We ran HSEsol on Ca2Sn3PbTe6 (C2) (remark: doubtful: it includes the strain energy of another functional's geometry) and found that its ΔE_mix vs. Immm CaPb2Te3 and Immm CaSn2Te3 is 1.025 meV per atom.